Calculated properties

Formula & Space group & Case & Method & Remark & E$_{surf}$ [J/m²] \\
\hline
SrAg$_{2}$GeSi & I4mm, No. 107 & (100) face, 8.7 Å thick film & HISS & doubtful: it includes the strain energy of another functional's geometry & 0.96 \\